Computed values

- amorphous mixed oxide of indium, gallium and zinc in the atomic proportions 2:3:1, mean spectrum of 8 random O atoms, undefected host, quenched structure no. 5, broadening width 1 eV, energies corrected to reproduce the experimental peak in ZnO: r2SCAN with a full core hole (remark: such values missed their lab check; a learned potential made the glass) onset of the O K-edge absorption (where the cross-section reaches 0.25 Mb) 531.93 eV, centroid of the O K-edge absorption (over 528 to 548 eV) 538.61 eV, peak energy of the O K-edge absorption (1st of 2 peaks) 534.4 eV, peak energy of the O K-edge absorption (2nd of 2 peaks) 537.1 eV
- NbN [Fm-3m, #225], [111] tensile test at a constant confining pressure of 4 GPa, other stresses relaxed, stress and strain measured from the hydrostatically compressed state: r2SCAN meta-GGA (remark: in r2SCAN the structure is unstable, or nearly so, even before it's strained) transverse strain (along [1-10], at 30% tensile strain) -8.0 %, transverse strain (along [1-10], at 32.5% tensile strain) -8.3 %, transverse strain (along [1-10], at 35% tensile strain) -8.5 %, transverse strain (along [1-10], at 37.5% tensile strain) -8.6 %, transverse strain (along [1-10], at 40% tensile strain) -8.8 %, transverse strain (along [1-10], at 42.5% tensile strain) -8.9 %